Relaxed structures from a DFT study of Bi on As's site at the perfect screw dislocation in GaAs (F-43m)

They can include metastable forms and reference structures, such as a clean host or a free molecule. Learned potentials proposed many of the starting structures, and made any amorphous part.

The defect in the dipole's cell (As287BiGa288, charge +2), relaxed in r2SCAN:
576
Lattice="21.2493 -19.6576 2.0034 20.655 19.6576 -2.0062 0 0 16.0337" pbc="T T T"
Ga 30.106 10.236 -0.972
As 27.773 9.474 -0.758
Ga 13.837 6.88 -0.675
As 13.845 9.331 -0.742
As 25.465 6.185 -0.569
Ga 16.155 10.172 -0.598
Ga 23.122 10.26 -0.575
As 16.156 12.629 -0.559
Ga 25.427 13.562 -0.598
As 18.508 6.122 -0.51
Ga 20.817 6.963 -0.494
As 20.809 9.42 -0.536
As 23.113 12.719 -0.512
Ga 18.463 13.472 -0.474
Ga 18.534 3.669 -0.364
As 18.44 15.927 -0.322
Ga 20.738 16.783 -0.297
Ga 40.744 0.404 0.033
As 20.671 19.233 -0.022
Ga 5.789 0.486 0.109
As 25.7 -3.651 0.383
Ga 14.115 -2.955 0.384
Ga 29.989 0.555 0.383
As 5.687 2.926 0.387
Ga 35.988 3.614 0.441
Ga 28.014 -2.807 0.463
As 33.684 2.741 0.625
Ga 8.001 3.699 0.622
As 11.847 -3.88 0.694
As 8.007 6.165 0.735
As 30.407 -6.946 0.836
Ga 11.808 -6.296 0.775
Ga 31.288 6.959 0.907
As 10.336 9.399 0.982
As 31.29 9.417 0.983
As 9.456 -6.965 1.119
Ga 10.327 6.938 1.064
Ga 32.721 -6.172 1.215
As 28.941 6.258 1.213
Ga 12.668 10.16 1.216
As 32.711 -3.696 1.318
As 12.721 2.783 1.329
Ga 28.96 3.834 1.291
Ga 26.612 10.287 1.287
As 15.016 6.083 1.371
Ga 24.299 7 1.442
As 17.324 9.374 1.422
As 24.294 9.457 1.414
As 26.612 12.749 1.359
Ga 14.985 13.441 1.434
Ga 7.039 -2.765 1.523
Ga 15.025 3.627 1.519
As 21.988 6.157 1.517
Ga 17.328 6.918 1.472
Ga 19.635 10.214 1.47
As 19.626 12.67 1.523
Ga 21.934 13.513 1.517
As 4.738 -3.635 1.581
Ga 35.037 -2.937 1.596
As 26.667 2.908 1.572
As 10.706 -0.567 1.659
As 19.705 2.852 1.675
Ga 22.006 3.701 1.66
As 21.901 15.968 1.679
As 34.917 -0.49 1.944
Ga 12.938 0.368 1.917
Ga 26.602 0.437 1.886
As 17.493 -0.452 2.021
As 24.333 -0.393 1.975
Ga 2.288 0.441 2.004
Ga 19.782 0.403 1.965
Ga 37.234 0.373 2.024
As 6.957 -0.329 2.093
As 20.013 -16.804 2.301
Ga 22.313 -15.949 2.311
As 22.194 -3.688 2.286
Ga 17.563 -2.904 2.276
Ga 24.494 -2.835 2.322
As 19.921 -6.984 2.447
Ga 22.23 -6.143 2.449
As 15.263 -3.749 2.405
As 37.176 2.815 2.398
Ga 4.534 3.734 2.409
As 22.287 -13.494 2.452
Ga 17.628 -12.741 2.499
Ga 24.597 -12.658 2.522
Ga 19.933 -9.443 2.499
Ga 15.275 -6.204 2.544
As 15.314 -13.58 2.6
As 17.621 -10.281 2.55
As 24.595 -10.198 2.551
As 26.913 -6.898 2.605
As 29.268 -3.619 2.603
Ga 10.606 -2.912 2.613
Ga 26.908 -9.356 2.682
As 9.173 3.015 2.722
Ga 12.965 -9.473 2.764
As 12.965 -7.024 2.776
Ga 29.244 -6.092 2.782
Ga 32.48 3.646 2.754
As 32.477 6.11 2.841
Ga 30.006 0.628 2.951
Ga 30.11 10.253 3.038
Ga 9.073 0.61 3.067
As 11.521 6.105 3.135
As 33.926 -7.048 3.21
Ga 8.286 -6.097 3.186
Ga 11.52 3.639 3.231
As 30.126 3.033 3.265
Ga 13.84 6.906 3.335
Ga 27.778 7.021 3.267
As 13.836 9.364 3.265
As 27.779 9.475 3.263
As 8.31 -3.625 3.36
Ga 31.567 -2.913 3.365
As 25.465 6.191 3.439
Ga 16.153 10.182 3.411
Ga 23.118 10.254 3.434
As 16.149 12.639 3.45
Ga 25.423 13.555 3.402
As 18.5 6.111 3.498
Ga 20.81 6.956 3.512
As 20.806 9.413 3.472
As 23.111 12.711 3.495
Ga 18.458 13.478 3.535
As 36.227 -3.763 3.579
Ga 3.544 -2.831 3.643
As 16.212 2.808 3.582
Ga 18.521 3.655 3.645
Ga 25.485 3.735 3.557
Ga 38.525 -2.91 3.701
As 23.18 2.892 3.679
As 18.432 15.934 3.689
Ga 20.73 16.789 3.716
As 27.891 -0.331 3.877
As 38.466 -0.457 3.963
As 3.392 -0.391 3.991
As 20.946 -0.422 3.99
Ga 16.251 0.37 3.966
Ga 23.22 0.441 3.957
Ga 40.755 0.402 4.007
As 20.65 19.239 3.996
As 13.926 -0.481 4.068
Ga 5.656 0.443 4.072
Ga 33.899 0.369 4.075
As 23.483 -16.767 4.293
Ga 18.83 -15.997 4.335
As 18.731 -3.725 4.293
Ga 21.029 -2.873 4.262
As 31.659 -0.563 4.327
Ga 18.757 -6.181 4.445
As 25.689 -3.635 4.387
Ga 14.071 -2.926 4.391
Ga 27.991 -2.768 4.442
As 5.71 2.911 4.396
As 18.804 -13.54 4.482
As 25.762 -13.469 4.532
Ga 21.114 -12.696 4.464
As 21.106 -10.237 4.505
Ga 23.42 -9.398 4.54
As 16.45 -7.019 4.533
As 23.411 -6.937 4.477
Ga 35.988 3.634 4.463
Ga 14.147 -12.759 4.648
Ga 16.456 -9.475 4.571
Ga 25.725 -6.097 4.566
Ga 28.075 -12.651 4.702
As 14.145 -10.307 4.718
As 28.077 -10.198 4.707
As 11.738 -3.66 4.68
As 33.683 2.786 4.652
Ga 7.996 3.835 4.681
As 30.413 -6.968 4.848
Ga 11.756 -6.145 4.776
As 7.987 6.256 4.758
Ga 30.403 -9.424 4.936
Ga 31.282 6.947 4.908
As 10.339 9.408 4.991
As 31.286 9.407 4.986
As 9.447 -6.941 5.135
Ga 10.332 6.952 5.07
Ga 32.765 -6.301 5.202
As 28.953 6.188 5.234
Ga 12.669 10.167 5.249
As 32.806 -3.883 5.282
Ga 28.945 3.729 5.343
Ga 26.599 10.3 5.29
As 12.715 2.734 5.368
As 15.01 6.068 5.378
Ga 24.292 6.995 5.45
As 17.323 9.371 5.427
As 24.289 9.453 5.422
As 26.596 12.75 5.369
Ga 7.058 -2.807 5.498
Ga 15.021 3.604 5.537
As 21.982 6.159 5.524
Ga 17.324 6.911 5.481
Ga 19.636 10.213 5.478
As 19.63 12.672 5.529
Ga 14.984 13.44 5.453
Ga 21.94 13.518 5.523
As 4.744 -3.65 5.581
Ga 35.077 -2.96 5.597
As 26.636 2.928 5.579
Ga 9.037 0.559 5.673
As 19.704 2.851 5.679
Ga 22.005 3.705 5.662
As 21.913 15.975 5.681
Ga 26.706 0.484 5.843
Ga 19.762 0.401 5.939
As 17.485 -0.461 5.966
As 35.138 -0.51 5.951
As 6.831 -0.386 6.024
As 24.409 -0.378 5.974
Ga 2.284 0.441 6.048
Ga 37.381 0.375 6.026
Ga 12.841 0.328 6.134
As 20.011 -16.808 6.304
Ga 22.311 -15.958 6.314
As 22.201 -3.68 6.3
Ga 17.553 -2.91 6.27
Ga 24.501 -2.823 6.336
As 15.255 -3.759 6.386
As 37.197 2.81 6.398
Ga 4.532 3.731 6.39
As 22.288 -13.502 6.458
Ga 17.63 -12.733 6.51
Ga 24.598 -12.662 6.531
Ga 19.935 -9.438 6.51
As 19.924 -6.979 6.459
Ga 15.272 -6.214 6.539
Ga 22.234 -6.139 6.46
As 15.317 -13.566 6.619
As 17.623 -10.275 6.564
As 24.589 -10.206 6.558
As 26.899 -6.927 6.607
As 29.222 -3.658 6.576
Ga 12.96 -9.479 6.737
Ga 26.907 -9.386 6.684
As 12.956 -7.024 6.723
As 9.167 2.872 6.655
Ga 29.221 -6.118 6.78
Ga 10.605 -3.013 6.826
Ga 32.436 3.648 6.782
As 31.644 -0.591 6.922
As 32.458 6.111 6.853
Ga 30.105 10.24 7.045
As 10.689 -0.587 7.084
As 11.505 6.1 7.138
Ga 8.265 -6.103 7.207
Ga 31.557 -3.023 7.164
Ga 11.474 3.639 7.207
Ga 27.762 7.046 7.239
As 33.922 -7.042 7.259
As 30.112 2.905 7.319
Ga 13.836 6.884 7.341
As 13.843 9.337 7.271
As 27.769 9.487 7.255
As 8.267 -3.646 7.401
As 25.461 6.189 7.444
Ga 16.155 10.173 7.419
Ga 23.122 10.261 7.443
Ga 25.428 13.561 7.42
As 18.508 6.122 7.508
Ga 20.818 6.963 7.524
As 20.809 9.42 7.483
As 16.154 12.629 7.458
As 23.113 12.719 7.507
Ga 18.462 13.472 7.543
As 36.221 -3.763 7.61
Ga 3.559 -2.823 7.646
As 16.237 2.814 7.598
Ga 25.476 3.733 7.591
Ga 38.52 -2.913 7.72
As 23.169 2.893 7.685
Ga 18.534 3.669 7.654
As 18.441 15.928 7.696
Ga 20.739 16.783 7.72
As 27.744 -0.405 7.926
Ga 33.807 0.334 7.872
Ga 23.197 0.44 7.926
As 38.474 -0.464 8.015
As 3.488 -0.379 8.005
As 20.91 -0.419 7.982
Ga 16.419 0.379 7.971
Ga 40.747 0.402 8.038
As 20.666 19.234 7.991
As 14.18 -0.503 8.056
Ga 5.79 0.485 8.127
Ga 29.934 0.588 8.233
As 23.477 -16.766 8.304
Ga 18.839 -15.99 8.343
As 18.715 -3.719 8.299
Ga 21.015 -2.87 8.266
As 25.684 -3.66 8.396
Ga 14.115 -2.954 8.401
As 5.688 2.925 8.404
As 18.809 -13.537 8.489
As 25.764 -13.47 8.543
Ga 21.117 -12.697 8.469
As 21.106 -10.241 8.512
Ga 23.418 -9.405 8.548
As 16.437 -7.012 8.543
As 23.405 -6.948 8.486
Ga 18.747 -6.177 8.453
Ga 27.997 -2.828 8.47
Ga 35.981 3.609 8.456
Ga 16.445 -9.471 8.581
Ga 25.718 -6.117 8.572
As 33.669 2.737 8.625
Ga 8.002 3.698 8.639
Ga 14.131 -12.745 8.659
Ga 28.071 -12.632 8.745
As 14.124 -10.281 8.726
As 28.075 -10.183 8.732
As 11.847 -3.878 8.711
Ga 11.808 -6.294 8.792
As 8.007 6.164 8.752
Ga 30.409 -9.418 8.947
As 30.406 -6.956 8.851
Ga 31.289 6.964 8.924
As 10.335 9.398 9
As 31.291 9.421 9
As 9.456 -6.962 9.136
Ga 10.327 6.938 9.082
Ga 32.724 -6.18 9.205
As 28.932 6.292 9.22
Ga 12.666 10.167 9.23
As 32.72 -3.706 9.281
As 12.721 2.784 9.347
Ga 28.939 3.879 9.292
Ga 26.613 10.287 9.307
As 15.015 6.086 9.389
As 17.323 9.376 9.44
As 24.294 9.457 9.432
As 26.613 12.748 9.378
Ga 14.98 13.444 9.448
Ga 7.039 -2.765 9.541
Ga 15.024 3.629 9.537
As 21.989 6.157 9.536
Ga 17.328 6.919 9.49
Ga 24.3 7 9.46
Ga 19.634 10.214 9.488
As 19.624 12.671 9.541
Ga 21.933 13.514 9.535
As 4.738 -3.635 9.6
Ga 35.041 -2.929 9.608
As 26.66 2.912 9.58
As 10.706 -0.566 9.677
As 19.707 2.851 9.694
Ga 22.008 3.7 9.679
As 21.899 15.968 9.697
As 34.939 -0.476 9.916
Ga 12.938 0.369 9.935
Ga 26.557 0.438 9.871
As 17.495 -0.452 10.04
As 24.301 -0.399 9.978
Ga 2.285 0.44 10.02
Ga 19.785 0.403 9.986
Ga 37.255 0.377 10.013
As 6.956 -0.329 10.112
As 20.013 -16.806 10.315
Ga 22.312 -15.953 10.327
As 22.189 -3.691 10.302
Ga 17.564 -2.904 10.295
Ga 24.489 -2.838 10.338
As 15.264 -3.749 10.422
As 37.179 2.819 10.41
Ga 4.534 3.732 10.425
As 22.284 -13.498 10.467
Ga 17.625 -12.743 10.515
Ga 24.593 -12.665 10.538
Ga 19.931 -9.445 10.516
As 19.919 -6.987 10.463
Ga 22.227 -6.146 10.466
As 15.309 -13.583 10.615
As 17.618 -10.284 10.567
As 24.587 -10.208 10.568
As 26.894 -6.922 10.621
Ga 15.276 -6.204 10.561
As 29.234 -3.674 10.601
Ga 10.607 -2.912 10.631
Ga 26.898 -9.374 10.699
As 9.172 3.015 10.74
Ga 12.966 -9.471 10.78
As 12.966 -7.022 10.793
Ga 29.22 -6.132 10.796
Ga 29.846 0.728 10.787
Ga 32.483 3.638 10.762
As 32.477 6.106 10.856
Ga 9.072 0.611 11.085
Ga 30.111 10.252 11.057
As 33.919 -7.04 11.221
Ga 8.286 -6.096 11.204
Ga 11.519 3.64 11.249
As 11.52 6.107 11.153
Ga 31.547 -3.054 11.323
As 30.108 3.082 11.258
Ga 27.78 7.018 11.293
As 13.832 9.371 11.283
As 27.781 9.473 11.285
As 8.31 -3.625 11.378
Ga 13.838 6.912 11.352
Ga 16.15 10.186 11.427
Ga 25.423 13.553 11.421
As 18.501 6.111 11.515
As 25.467 6.19 11.457
Ga 20.812 6.956 11.531
As 20.806 9.413 11.489
Ga 23.119 10.253 11.452
As 16.144 12.643 11.466
As 23.111 12.71 11.512
As 36.223 -3.758 11.594
As 16.213 2.809 11.599
Ga 25.49 3.734 11.575
Ga 18.454 13.481 11.552
Ga 38.523 -2.905 11.716
Ga 3.542 -2.831 11.662
As 23.185 2.891 11.699
Ga 18.522 3.655 11.664
As 18.426 15.938 11.707
Ga 20.726 16.791 11.734
As 27.841 -0.329 11.855
As 38.461 -0.453 11.976
As 3.387 -0.392 12.009
As 20.954 -0.421 12.012
Ga 16.254 0.37 11.985
Ga 23.23 0.441 11.982
Ga 40.751 0.403 12.022
As 20.641 19.241 12.016
As 13.928 -0.481 12.085
Ga 5.652 0.442 12.09
Ga 34.072 0.443 12.083
As 23.482 -16.769 12.309
Ga 18.832 -15.995 12.348
As 18.734 -3.724 12.311
Ga 21.032 -2.872 12.281
Bi 31.625 -0.518 12.317
As 25.691 -3.633 12.402
Ga 14.072 -2.926 12.409
Ga 27.999 -2.771 12.445
As 5.708 2.91 12.414
As 18.805 -13.537 12.498
As 25.761 -13.471 12.549
Ga 21.116 -12.695 12.48
As 21.106 -10.236 12.522
As 23.41 -6.937 12.494
Ga 18.758 -6.18 12.463
Ga 36.015 3.671 12.479
Ga 16.457 -9.474 12.588
Ga 23.419 -9.398 12.557
As 16.451 -7.018 12.55
Ga 25.724 -6.097 12.583
Ga 14.146 -12.757 12.664
Ga 28.074 -12.654 12.72
As 14.145 -10.305 12.734
As 28.075 -10.202 12.725
As 11.739 -3.66 12.697
As 33.72 2.83 12.667
Ga 7.995 3.835 12.699
Ga 11.756 -6.145 12.793
As 7.986 6.256 12.776
As 30.413 -6.973 12.866
Ga 31.286 6.941 12.927
Ga 30.401 -9.426 12.955
As 10.339 9.41 13.011
As 31.287 9.403 13.003
Ga 10.331 6.953 13.089
As 9.448 -6.942 13.153
Ga 32.771 -6.316 13.234
As 32.799 -3.906 13.307
As 28.961 6.171 13.258
Ga 12.668 10.167 13.275
Ga 26.601 10.294 13.312
As 12.714 2.733 13.384
Ga 28.956 3.706 13.386
As 15.009 6.069 13.393
As 17.322 9.372 13.443
As 24.29 9.45 13.44
As 26.597 12.746 13.388
Ga 7.058 -2.808 13.515
As 21.984 6.157 13.542
Ga 17.323 6.912 13.497
Ga 24.295 6.992 13.47
Ga 19.635 10.214 13.493
As 19.629 12.673 13.544
Ga 14.982 13.442 13.472
Ga 21.939 13.518 13.539
As 4.743 -3.651 13.599
Ga 35.068 -2.959 13.61
As 26.641 2.928 13.601
Ga 15.021 3.605 13.552
Ga 9.036 0.558 13.689
As 19.707 2.851 13.697
Ga 22.01 3.703 13.682
As 21.911 15.976 13.697
Ga 26.733 0.488 13.871
As 17.491 -0.461 13.985
As 35.166 -0.507 14
As 6.829 -0.387 14.041
As 24.432 -0.376 14
Ga 19.77 0.401 13.962
Ga 2.278 0.441 14.066
Ga 37.402 0.375 14.06
Ga 12.841 0.328 14.15
As 20.01 -16.806 14.32
Ga 22.31 -15.957 14.33
As 22.209 -3.676 14.319
Ga 17.554 -2.91 14.288
As 15.256 -3.759 14.403
Ga 24.512 -2.821 14.357
As 37.203 2.814 14.416
Ga 4.53 3.733 14.408
As 22.289 -13.501 14.474
Ga 17.643 -12.717 14.527
Ga 24.598 -12.66 14.547
Ga 19.941 -9.43 14.528
As 19.929 -6.973 14.477
Ga 22.239 -6.134 14.478
As 15.333 -13.539 14.636
As 17.63 -10.263 14.581
As 24.59 -10.204 14.575
As 26.902 -6.923 14.624
Ga 15.273 -6.214 14.556
As 29.231 -3.645 14.597
Ga 26.908 -9.383 14.701
As 12.956 -7.025 14.74
As 9.166 2.87 14.672
Ga 12.96 -9.48 14.755
Ga 29.223 -6.107 14.794
Ga 10.605 -3.014 14.843
Ga 32.444 3.642 14.818
As 32.464 6.107 14.873
As 10.688 -0.588 15.1
As 31.676 -0.613 15.122
Ga 8.265 -6.105 15.225
Ga 31.574 -3.041 15.218
Ga 11.474 3.637 15.224
As 11.505 6.099 15.155
As 33.92 -7.043 15.298
Ga 27.772 7.028 15.267
As 8.267 -3.647 15.418
As 30.134 2.853 15.358
As 36.214 -3.761 15.627
As 16.237 2.814 15.613
Ga 25.481 3.728 15.617
Ga 38.513 -2.91 15.74
Ga 3.558 -2.823 15.662
As 23.174 2.89 15.705
Ga 33.828 0.328 15.939
As 3.487 -0.378 16.021
As 20.925 -0.416 16.004
As 27.792 -0.385 15.973
Ga 16.418 0.378 15.986
Ga 23.219 0.438 15.955
As 14.179 -0.504 16.071
As 38.471 -0.462 16.057
As 23.475 -16.764 16.321
As 18.719 -3.717 16.316
Ga 21.02 -2.867 16.284
Ga 18.843 -15.986 16.361
As 18.814 -13.532 16.506
Ga 21.122 -12.693 16.487
As 21.111 -10.236 16.53
As 23.412 -6.942 16.504
Ga 18.749 -6.175 16.471
As 25.764 -13.468 16.561
Ga 16.447 -9.469 16.599
Ga 23.422 -9.399 16.566
As 16.438 -7.01 16.561
Ga 25.726 -6.107 16.59
Ga 14.135 -12.742 16.679
As 14.125 -10.279 16.744
As 28.077 -10.179 16.749
Ga 28.071 -12.629 16.763
Ga 30.409 -9.41 16.966
